Computed values

## magnesium dimolybdate (MgMo2O7) in P21/c
r2SCAN meta-GGA results
remark: without LO-TO splitting
top optical phonon: 1031 cm⁻¹